Simulation summary

At the transition-state theory on optB88-vdW//r2SCAN+rVV10 level, the reaction Si-H* + Mo(NMe2)4 → Si-NMe2* + MoH(NMe2)3 (Mo(NMe2)4 = tetrakis(dimethylamido)molybdenum) on H-capped silicon (100)-(2×1) surface, one H on each atom of the dimers (1.18 nm² slab cell, gas phase at 10 Pa) (remark: r2SCAN+rVV10 missed its lab check on sticking probabilities; an electron probably moves on adsorption; from a constrained structure, not a true saddle; with estimated vibrations) shows a log10 of the net rate per site in s⁻¹, ignoring competing reactions (150 °C) of -2.6, a log10 of the net rate per site in s⁻¹, ignoring competing reactions (250 °C) of -2.3, a log10 of the net rate per site in s⁻¹, ignoring competing reactions (350 °C) of -2.1 and a log10 of the net rate per site in s⁻¹, ignoring competing reactions (450 °C) of -1.9.
At the RPBE//rev-vdW-DF2 level, the decomposition step of surface-bound cyclic C(CHCH3)CHCHCHCH to cyclic C(CHCH2)CHCHCHCH plus adsorbed H on Ir(211) shows an activation barrier from the adsorbed reactant of 0.51 eV and an energy of the transition state relative to the gas-phase reactant of -1.61 eV.
At the r2SCAN + Boltzmann transport with a constant relaxation time level, Hf2In5 (P4/mbm) (r2SCAN structure) (remark: this method missed its lab check on Hall coefficients for a constant mean free path; so anisotropic that a polycrystal's value can lie far from the mean) shows an ordinary weak-field Hall coefficient at 295 K (negative if electron-like) (field along a) of 6.66 ×10⁻¹⁰ m³/C, an ordinary weak-field Hall coefficient at 295 K (negative if electron-like) (field along c) of 2.79 ×10⁻¹⁰ m³/C and an ordinary weak-field Hall coefficient at 295 K (negative if electron-like) (averaged over directions) of 5.37 ×10⁻¹⁰ m³/C.
At the r²SCAN level, an O atom (bonded to 3 In; to 4 In without the defect; 2.33 Å from the defect) at an O vacancy (charge 0; the missing O was bonded to 2 In and 1 Zn; nearest metals In at 1.8 Å, Zn at 2.1 Å, In at 2.5 Å, Ga at 3.1 Å and Ga at 3.6 Å) in reduced-density amorphous InGaZnO4 (ρ = 5.24 g cm⁻³) (remark: such values missed their lab check; a learned potential made the glass) shows a quadrupole coupling C_Q of ¹⁷O of 4.68 MHz and a field-gradient asymmetry η of 0.26.
According to PBE0-D3(BJ), the gas-phase reaction Sb(NHMe)3 → SbH(NHMe)2 + HN=CH2 (remark: not checked against measurements) has an activation enthalpy at 298 K (one step) of 190.2 kJ/mol and an activation entropy at 298 K and 1 bar (one step) of -6 J/(mol K).
According to r²SCAN, the nitrogen-on-oxygen substitutional defect in amorphous indium-gallium-zinc oxide (In:Ga:Zn molar ratio of 3:1:2) (at an O site originally bonded to Zn at 1.94 Å, Ga at 1.95 Å, Zn at 2.06 Å, In at 2.24 Å) (remark: a learned potential made the glass; not checked against measurements, and a related check on crystals missed; a single hole may be bound too weakly; one site in one model; may include the glass's own relaxation) has an effective correlation energy U of -0.36 eV.
At the PBE0-D3(BJ) level, the gas-phase reaction Ru(CH2CHCHCH2)(PhEt) → Ru(CH2CHCHCH2) + PhEt (PhEt: ethylbenzene) (remark: not checked against measurements) shows a reaction enthalpy at 298 K of 302.2 kJ/mol and a reaction entropy at 298 K and 1 bar of 197 J/(mol K).
According to r²SCAN, an unsupported (0001) film with a thickness of 1.75 nm, made of MoP (No. 187) (11-atomic-layer slab with two P-terminated surfaces) (remark: this method missed its lab check on elements' work functions) has a work function of 5.65 eV.
According to a collision-limit estimate on ωB97M-V//PBE0-D3(BJ), the gas-phase reaction MgCp(SiH3) → MgCp + SiH3 (remark: not checked against measurements) has a log10 of an upper bound on the high-pressure rate constant in s⁻¹ (200 °C) of -11.5, a log10 of an upper bound on the high-pressure rate constant in s⁻¹ (300 °C) of -6.3 and a log10 of an upper bound on the high-pressure rate constant in s⁻¹ (400 °C) of -2.7.
At the non-spin-polarized r2SCAN+rVV10//rev-vdW-DF2 in VASP level, the reaction cyclo[CCHCHCHCHCH]* → cyclo[CCCHCHCHCH]* + H* on Al3Ti(110) (remark: the same calculation in rev-vdW-DF2 missed its lab check; these minima needn't be the lowest) shows a forward barrier from the local minimum just before the transition state of 0.891 eV and a reverse barrier from the local minimum just after the transition state of 0.600 eV.
According to HSE06, F on O's site next to a vacancy of Hf in HfZrO4 (Pc) (an ordered alloy, in its lowest form at each charge) (remark: not checked against measurements) has a change in formation energy at a hydrostatic volume change of -1.5% (charge -3, Fermi level at the valence band top) of 139 meV, a change in formation energy at a hydrostatic volume change of +1.5% (charge -3, Fermi level at the valence band top) of -146 meV, a change in formation energy at -2% biaxial strain in the (001) plane (charge -3, Fermi level at the valence band top) of 27 meV, a change in formation energy at +2% biaxial strain in the (001) plane (charge -3, Fermi level at the valence band top) of -186 meV, a change in formation energy at -1% strain under uniaxial stress along [100] (charge -3, Fermi level at the valence band top) of -39 meV and a change in formation energy at +1% strain under uniaxial stress along [100] (charge -3, Fermi level at the valence band top) of 24 meV.
According to r2SCAN-D4//ωB97X-D3(BJ), the gas-phase dissociative electron attachment e⁻ + HiPr-amd → (CH3)2CHNC(CH3)NH⁻ + iPr (parent molecule: N,N'-diisopropylacetamidine) (remark: not checked against measurements) has a thermochemical threshold energy at 0 K of 1.15 eV.